{"formula": "nitrided SiO₂/4H-SiC(112̄0)", "case": "interstitial H (charge +1; 3.3 Å into the 4H-SiC from the interface; nearest its centre are H at 0.0 Å, C at 1.1 Å and Si at 1.8 Å) in a stack", "xc": "PBEsol on HSE06 geometries", "remark": "atoms' shifts narrowly missed their lab check; one small model of the interface", "initial-state C 1s binding-energy shift caused by the defect (one atom 1.1 Å from the defect's centre) [eV]": 1.55, "initial-state Si 2p binding-energy shift caused by the defect (one atom 1.8 Å from the defect's centre) [eV]": 1.09, "initial-state Si 2p binding-energy shift caused by the defect (one atom 2.0 Å from the defect's centre) [eV]": 0.77, "initial-state C 1s binding-energy shift caused by the defect (one atom 2.0 Å from the defect's centre) [eV]": 0.70, "initial-state Si 2p binding-energy shift caused by the defect (one atom 2.1 Å from the defect's centre) [eV]": 0.67, "initial-state C 1s binding-energy shift caused by the defect (one atom 2.3 Å from the defect's centre) [eV]": 0.57}